Compound	Space group	Functional	Result
hexagonal gadolinium nickel phosphide (Gd2NiP2)	P63/mmc	r2SCAN meta-GGA	average volume per atom 19.6 A^3/atom
rhombohedral B2GeO6Sr	R-3	r2SCAN meta-GGA	crystal density 4.25 g/cc; energy above the convex hull of competing phases 6 meV/atom; energy of cohesion 6.07 eV per atom